Computed values

(100)-oriented orthorhombic ordered Ga0.2Al0.8P0.2As0.8 surface (space group #44), 4.0 Å thick film by LDA (remark: doubtful: it includes the strain energy of another functional's geometry) => surface energy σ 0.79 J m-2